Si vacancy near the interface of nitrided SiO2 on the polar faces of 4H-SiC, 5.8 Å into the 4H-SiC from interface 1, the Si face, (0001), of 4H-SiC against nitrided SiO2, at a site bonded to 4 C
functional: TASK
remark: one site in one model; the same calculation in HSE06 missed its lab check
(-1/-2) charge transition level above the VBM of 4H-SiC: 1.95 eV
(-2/-3) charge transition level above the VBM of 4H-SiC: 2.85 eV